DFT results

formula  space group  case  method  remark  energy of substitution [eV]
cubic ScAu2Al  Fm-3m  gallium on the aluminum site, 1 in 8  r²SCAN  -  0.36
cubic Y2PdAg  Fm-3m  zinc on the silver site, 1 in 8  r²SCAN  -  -0.10
Ca2AgAl7  P-4m2  Cd substituting for Ag, 1 in 4  r²SCAN+SOC  doubtful: it includes the strain energy of another functional's geometry  0.20
Al5PSb4  Cm  S substituting for P, 1 in 5  PET-MAD-S 1.6 (machine-learned potential)  -  -0.32
WAlO4  C2/m  P substituting for O (site 3 of 3), 1 in 24  r²SCAN  -  9.21
C11b Cr2Al  I4/mmm  Lu substituting for Cr, 1 in 18  PET-OMat-S (machine-learned potential)  -  2.35
monoclinic SrAgVO4  P2_1/m  magnesium on the silver site, 1 in 4  PBEsol  -  -3.08
monoclinic Sc4GeTe4  C2/m  iodine on the tellurium site (4-fold site), 1 in 24  SG4  doubtful: it includes the strain energy of another functional's geometry  -0.43